First-principles data

a free-standing (112) slab of tetragonal (P42/nmc) Hf<sub>0.5</sub>Zr<sub>0.5</sub>O<sub>2</sub> with 8 cation layers (indexed on a 3.6 × 3.6 × 5.2 Å cell, Hf and Zr in alternate planes, with 1 × (O replaced by NH) on each face per 37 Å² cell) was studied in HSE06 on r2SCAN+rVV10 geometries (remark: not checked against measurements; it may have no barrier to the lower form; only metastable), where its surface energy per unit area (mean of both faces, relative to the crystal and free NH3 and H2O at 0 K) equals 1.98 J/m² and its formation energy relative to bulk monoclinic P21/c and gas-phase NH<sub>3</sub> and H<sub>2</sub>O at 0 K equals 692.4 meV per cation.

an unsupported (211) nanosheet comprising 5 cationic layers of antipolar Pbca-HfO<sub>2</sub> (indexed on a 10.0 × 5.2 × 5.0 Å cell, in-plane lattice relaxed, with areas as cut, bare) was studied in r2SCAN+rVV10 (remark: not checked against measurements), where its surface energy per unit area (mean of both faces) equals 1.59 J/m², its excess energy over the monoclinic bulk crystal (space group P21/c) equals 467.8 meV per cation, its energy of the parent bulk crystal relative to the bulk monoclinic (P21/c) phase equals 24.0 meV per cation and its abs(E<sub>vac</sub>(top face) − E<sub>vac</sub>(bottom face)) equals 0.00 eV.

Within PBEsol on r2SCAN+rVV10 geometries, a slab model of the monoclinic ZrO<sub>2</sub> (110) surface (P21/c, free-standing, 8 cation layers) (at -3% biaxial strain, bare) (remark: not checked against measurements) is found to have a surface energy per unit area (mean of both faces, relative to the equally strained crystal) of 1.52 J/m², an E<sub>rel</sub> (ref. bulk m-phase, P21/c, at zero strain) of 486.6 meV per cation, a bulk energy difference ΔE (equally strained parent crystal minus unstrained monoclinic P21/c) of 56.6 meV per cation and an abs(E<sub>vac</sub>(top face) − E<sub>vac</sub>(bottom face)) of 0.00 eV.